Calculations on the third intermediate in the aqueous cleavage of the Hf-O bond of HfF3-OSi(OH)3 (a cluster model of a silicate of Hf) by HF2⁻ (3 further explicit waters, etchant at 1 mol/L, a path on which the metal first binds the new group; at this point: with the bond whole and a new group other than water on the metal) with ωB97M-V/SMD//B3LYP-D4 yield a WBI(Hf–O_leaving) of 0.33, an intrinsic atomic orbital (IAO) charge on the Hf center of 1.89 e and a partial charge on the leaving oxygen from intrinsic atomic orbital analysis of -0.88 e.
Calculations on the second transition state of Hf-O bond breaking during aqueous etching of HfO₂ with H₃PO₄ (modeled by the Hf(OH)₃-OHf(OH)₃ cluster) (4 further explicit waters, etchant at 1 mol/L, a path on which the metal first binds the new group; at this point: H transfer) with ωB97M-V/SMD//B3LYP-D4 yield a WBI(Hf–O_leaving) of 0.28, an intrinsic atomic orbital (IAO) charge on the Hf center of 1.73 e and a partial charge on the leaving oxygen from intrinsic atomic orbital analysis of -0.75 e.